Calculated properties

When the (1 0 2) face of ordered Hg0.2Zn0.8Te in P21, No. 4 is calculated with r2SCAN+rVV10, the γ_surf is 0.35 J m-2.
We ran r²SCAN on Co7Fe5Si4 in P-43m, No. 215 and found that its E_form is -0.41 eV/atom.
We ran r2SCAN+U on Pd3CuO4 in P2/m, No. 10 and found that its B0 is 168 GPa.
We ran r²SCAN on CaTiGe2Se6 in R3 and found that its atomic volume is 26.4 Å^3/atom.